crystal, symmetry, system, functional, result
Mg6CuGaO8, P4/mmm, "neutral Cu-on-Mg antisite defect (site 1 of 3), 32 atoms/cell", MS-B86bl, mean density of states in a window of roughly ±0.4 eV centred on EF 0.175 states/eV per atom
CoIn2, I4/mcm, -, PBEsol, ΔHf -0.01 eV/atom